Crystal; System; Theory; Remark; Result
H₃O⁺-mediated Ge–Si bond hydrolysis in GeH(OH)₂–SiH₃ (SiGe cluster model) in aqueous solution; dissociative reaction path, 1 M etchant, 3 added explicit waters; ωB97M-V/C-PCM//B3LYP-D4; "this method missed its lab check; probably too high, as the hydronium must stay beside the bond"; "Gibbs energy of the reactant complex relative to the separated reactants (25 °C) 31.3 kJ/mol; Gibbs energy of the first transition state relative to the separated reactants (Ge-Si breaks and H transfer, 25 °C) 211.0 kJ/mol; Gibbs energy of the intermediate relative to the separated reactants (with the bond broken and nothing in its place, 25 °C) 145.5 kJ/mol; Gibbs energy of the product complex relative to the separated reactants (25 °C) 15.5 kJ/mol"
SiF₃-SiH₃ silicon model cluster with its Si-Si bond oxidized by H₂O₂ + F⁻ in aqueous solution; 3 more explicit waters, c(etchant) = 1 mol/L, etchant preassembled, oxidation in multiple steps; ωB97M-V/SMD//B3LYP-D4; this method missed its lab check; "Gibbs energy of the reactant complex relative to the separated reactants (25 °C) 21.6 kJ/mol; Gibbs energy of the first intermediate relative to the separated reactants (adduct, 25 °C) -31.5 kJ/mol; Gibbs energy of the second intermediate relative to the separated reactants (adduct, 25 °C) 15.5 kJ/mol; Gibbs energy of the third transition state relative to the separated reactants (Si-O forms, Si-Si breaks, O-O breaks and H transfer, 25 °C) 30.9 kJ/mol; Gibbs energy of the product complex relative to the separated reactants (25 °C) -577.4 kJ/mol"
the aqueous cleavage of the Si-O bond of Si(OH)2F-OSiH3 (a cluster model of SiO2) by OH⁻; 4 further explicit waters, etchant at 1 mol/L, associative path; PBE0-D3(BJ)/SMD//B3LYP-D4; this method missed its lab check; "Gibbs energy of the reactant complex relative to the separated reactants (25 °C) -36.3 kJ/mol; Gibbs energy of the first transition state relative to the separated reactants (Si-O forms and 2 H transfers, 25 °C) 26.7 kJ/mol; Gibbs energy of the intermediate relative to the separated reactants (adduct, 25 °C) -18.9 kJ/mol; Gibbs energy of the second transition state relative to the separated reactants (Si-O breaks, 25 °C) 14.1 kJ/mol; Gibbs energy of the product complex relative to the separated reactants (25 °C) -28.2 kJ/mol"
aqueous-phase Si–N bond cleavage by H2O in the silicon nitride model cluster SiF₃-NHSiH₃; in neat water with 4 additional explicit waters, associative route; ωB97M-V/SMD//B3LYP-D4; this method missed its lab check; "Gibbs energy of the reactant complex relative to the separated reactants (25 °C) 22.0 kJ/mol; Gibbs energy of the first intermediate relative to the separated reactants (adduct, 25 °C) 9.8 kJ/mol; Gibbs energy of the second intermediate relative to the separated reactants (adduct, 25 °C) 9.3 kJ/mol; Gibbs energy of the third transition state relative to the separated reactants (H transfer, 25 °C) 12.0 kJ/mol; Gibbs energy of the third intermediate relative to the separated reactants (adduct, 25 °C) -10.5 kJ/mol; Gibbs energy of the product complex relative to the separated reactants (25 °C) -42.0 kJ/mol"